First-principles data

SnInAuPd₃ (space group P3m1, No. 156) / r2SCAN / average DOS within approximately ±0.4 eV of the Fermi level 0.362 states/eV per atom